Simulation summary

Within r2SCAN on HSE06 geometries, a pair made of a Ti atom occupying a Hf lattice site and a C atom occupying an O lattice site (Ti(Hf)–C(O)) in ferroelectric orthorhombic hafnium oxide (charge -1, spin 1/2, on the O site with 3 Hf at a mean 2.10 Å, about C1 symmetry, nucleus: Ti with 1 C at 1.89 Å and 6 O at 2.07 to 2.38 Å, part of the defect, 1.89 Å from the atom with the most spin) (remark: not checked against measurements; this charge is never the stable one; the electron may be partly the host's own) is found to have a ⁴⁷Ti quadrupolar coupling constant of -50.9 MHz.